Task: estimate the r2SCAN meta-GGA result for Si: silicon with 1 As, 1 F and 2 H added, and 2 Si removed, structure 05b5b6.
Answer: net change in energy since the start -2.01 eV